First-principles data

SnSi3S8 in C2, +5.4% shear strain between [010] and [001] by HSE06 hybrid DFT → calculated direct band gap 3.319 eV
trigonal GaAlAs₂ in P3m1, #156 by HSE06@PBE → calculated direct band gap 1.311 eV